Computed values

Nb3ZnN in #63 by r2SCAN => elastic shear modulus 99 GPa, Young's modulus E 257 GPa
Nd3Te2(1 0 1) surface in #62 by r2SCAN => γ_surf 0.76 J/m^2
(H3O)4HfNbF12 in #2 by r2SCAN+rVV10 (remark: the magnetic order is undecided) => total magnetic moment per atom 0.03 μB/atom
ZnBeTe2 in #115, Fe-for-Be substitution by the study of a defect in HSE06 (with r2SCAN+rVV10's lattice and size correction) => defect acceptor ionization energy EA − EV calculated with HSE06 1.75 eV, distance of the deepest charge transition level from the closer band edge, calculated with HSE06 0.76 eV
CaCo15(CO3)16 in #148 by r2SCAN+U => heat of formation -1.58 eV atom⁻¹
La6Ir3Ga in P21/m, (10-2) surface by r2SCAN => γ_surf 0.75 J/m^2
NbBO4 in I41/amd by PBEsol => elastic shear modulus 154 GPa, Young's modulus E 388 GPa
LiScS2 in #166 by HSE06 => calculated Eg 2.52 eV